Mg7SiN6(103) surface (Ibam) / r2SCAN meta-GGA / specific surface energy: 1.6 J/m²
CaGdPd2As2 (Pmn21), (010) surface / r2SCAN meta-GGA / specific surface energy: 1.1 J/m²
ScCoSn(210) surface (Pnma) / r2SCAN meta-GGA / specific surface energy: 1.4 J/m²
Ba3Zn2As4(20-1) surface (C2/m) / r2SCAN+rVV10 / specific surface energy: 0.6 J/m²
PbTe2 (I4/mcm), (213) surface / r2SCAN meta-GGA / specific surface energy: 0.2 J/m²
Cs2Te3(221) surface (Cmc21) / r2SCAN meta-GGA / specific surface energy: 0.2 J/m²
stannite Cu2CoSnS4(001) surface / r2SCAN meta-GGA (remark: may be polar) / specific surface energy: 1.0 J/m²
Mg2Si2SbP3 (C2), (101) surface / r2SCAN meta-GGA / specific surface energy: 0.8 J/m²
Na5Gd4Si4O16F(211) surface (I-4) / r2SCAN meta-GGA / specific surface energy: 1.1 J/m²
Ta8Os(101) surface (I4/mmm) / r2SCAN+rVV10 / specific surface energy: 3.4 J/m²
Ti8C2N3(01-12) surface (R-3m) / r2SCAN meta-GGA / specific surface energy: 1.9 J/m²
Ho6ErS8(100) surface (Fm-3m) / DFT (PBEsol) / specific surface energy: 0.7 J/m²
Ba3TaAs3O (Pnma), (001) surface / r2SCAN+rVV10 / specific surface energy: 0.4 J/m²
LaPd3S4(211) surface (Pm-3n) / r2SCAN meta-GGA / specific surface energy: 0.8 J/m²
Er3B5O12(100) surface (Pmna) / r2SCAN meta-GGA / specific surface energy: 1.3 J/m²
YMgCo2Ni2(013) surface (Imm2) / r2SCAN meta-GGA / specific surface energy: 1.8 J/m²
BiSb2Se4(021) surface (Cmcm) / r2SCAN+rVV10 / specific surface energy: 0.2 J/m²
ZnBeTe2(102) surface (I-42d) / r2SCAN+rVV10 / specific surface energy: 0.5 J/m²
Si2TeSe(012) surface (Pm) / r2SCAN+rVV10 / specific surface energy: 0.4 J/m²
Fe13Pt3(110) surface (Pm-3m) / r2SCAN meta-GGA / specific surface energy: 2.3 J/m²
Y3SnN2(10-12) surface (P63/mmc) / r2SCAN meta-GGA / specific surface energy: 1.3 J/m²
beta-Mg3As2 (P-3m1), (10-12) surface / r2SCAN meta-GGA / specific surface energy: 0.6 J/m²
Sr3ZnO4 (R-3c), (0001) surface / r2SCAN meta-GGA (remark: may be polar) / specific surface energy: 1.0 J/m²
LiGaMo2O8(11-1) surface (P-1) / r2SCAN meta-GGA / specific surface energy: 0.4 J/m²